First-principles data

formula & case & method & remark & initial-state ΔBE(O 1s) vs. the O mean in the defect-free film [eV] & initial-state chemical shift of the O 1s XPS binding energy from the same atom's defect-free value [eV] \\
\hline
amorphous-phase InGaZnO$_4$ & O atom (neighbours Zn at 1.87 Å (which has 4 O), Ga at 1.89 Å (4 O), In at 2.21 Å (6 O); 2.16 Å from the defect) at an O vacancy holding two H (charge 0; as two H on metals; the missing O was bonded to 1 In and 2 Ga; nearest metals Ga at 2.0 Å, Ga at 2.0 Å, In at 2.4 Å, Zn at 2.9 Å and Zn at 3.0 Å) & r2SCAN & not checked against measurements; a learned potential made the glass; with the core hole its sign may differ & -0.12 & 0.61 \\